Calculated properties

CsLaTh2O6 (space group C2/m) | DFT-HSE06 | volume: 17.4 Å³ per atom
cubic CaCu3O4 (space group Pm-3n) | DFT-r2SCAN | volume: 10.7 Å³ per atom
monoclinic Mg5Zn7O12 (space group Pm) | r²SCAN+rVV10 | volume: 11.7 Å³ per atom
trigonal Pt4Te7 (space group P3m1) | r²SCAN+rVV10 | volume: 27.0 Å³ per atom
HgCd4O5 (space group I4/m) | DFT-r2SCAN | volume: 13.3 Å³ per atom
LiSbS2 (space group Pnma) | r²SCAN+D4 | volume: 22.0 Å³ per atom
hexagonal In2Ta3S6 (space group P-62m) | r²SCAN+rVV10 | volume: 20.9 Å³ per atom
tetragonal CaAl2Te4 (space group I422) | r²SCAN+rVV10 | volume: 31.4 Å³ per atom